Simulation summary

| Compound | Theory | Remark | Result |
|---|---|---|---|
| body-centered cubic Li(110) grown on hexagonal NbAu₂(10-11) | r2SCAN+rVV10 | - | work of separation 2.54 J/m²; shortest distance across 2.52 Å; contact potential -1.54 eV |
| hexagonal TaS₂(0001) grown on ReO3-type ScF₃(110), fit 3 | r2SCAN+rVV10 | this method failed a lab check: work of separation | work of separation 0.141 J/m² |
| cubic FeNi₃(100) grown on tetragonal Zr₃GeO₈(001) | r2SCAN+rVV10 | this method failed a lab check: work of separation | work of separation 1.95 J/m² |
| P63mc GaN(11-20) on P31c Si3N4(10-10) | r2SCAN+rVV10 | - | work of separation 2.15 J/m²; shortest distance across 1.72 Å; interface dipole -2.27 eV |
| orthorhombic Cu₃Sn(001) grown on tetragonal Ba₂ZrO₄(001) | r2SCAN+rVV10 | this method failed a lab check: work of separation | work of separation 1.02 J/m² |
| tetragonal Ca₄Sb₂O(001) grown on rhombohedral Ba₂PCl(10-14) | r2SCAN+rVV10 | - | work of separation 1.01 J/m²; shortest distance across 2.86 Å; interface dipole 1.10 eV |
| trigonal BaMg₂Bi₂(10-11) grown on hexagonal Na₃P(10-11), fit 3 | r2SCAN+rVV10 | - | work of separation 0.849 J/m²; shortest distance across 2.49 Å; interface dipole 1.18 eV |
| P63/mmc AgAlO2(10-10) on I-42d CuGaSe2(101) | r2SCAN+rVV10 | - | work of separation 0.650 J/m²; shortest distance across 1.90 Å; interface dipole -0.828 eV |